Simulation summary

compound & case & method & remark & per-cell infrared absorption intensity for light polarized normal to the surface [km/mol] \\
\hline
(101) surface of α-cristobalite SiO2 with 4.9 Q³ silanols/nm² & band of the Si-H stretch of SiH2 bonded to N and O (2 modes per cell) at the reacting site after the step O-SiMe3* + SiH2(NEt2)2 → O-SiH2(NEt2)* + SiMe3(NEt2) (earlier: SiMe3(NMe2) binds at O-H and loses NMe2 as HNMe2), 1.6 nm² cell & rev-vdW-DF2 & not checked against measurements; the product may have lower forms & 19 \\